Simulation summary

| compound | symmetry | theory | remark | formation energy referenced to the Pm3̄m phases of LaAlO₃ and YAlO₃ [meV atom⁻¹] |
|---|---|---|---|---|
| LaYAl₂O₆ (lanthanum yttrium aluminum oxide) | P4/mmm | DFT-LDA | doubtful: it includes the strain energy of another functional's geometry | 6.314 |
| La₃YAl₄O₁₂ (lanthanum yttrium aluminum oxide) | Im3̄m | r2SCAN meta-GGA | doubtful: the cell and its end members may not have kept one structure | 4.438 |